First-principles data

At the r2SCAN level, ZnCs2O2 (P2_1/c) shows a hole effective mass m_h* at 7° to the [10−1] axis of 10 m0, a hole effective mass m_h* at 23° to the [101] axis of 16 m0 and a m*_h,b of 26 m0.